Compound, Symmetry, Method, Magnetization M [μ_B/atom]
monoclinic Li₂BaZnAs₂, C2/m, DFT (PBE), 0.00
tetragonal thorium oxide sulfide, P4/nmm, rev-vdW-DF2, 0.00